Ti2NbTa2C5 (R3m), -1% uniaxial strain along [0001]; MACE-MPA-0 (machine-learned potential); V/N: 10.8 Å³/atom